Calculated properties

Mg2Y6C (001) surface (space group C2/m), 17.1 Å thin film by DFT-PBEsol -> density of states within about 0.2 eV of the Fermi level 1.379 states/eV per atom
rock-salt strontium sulphide (001) surface, 17.9 Å thin film by DFT-r2SCAN -> electron affinity 1.9 eV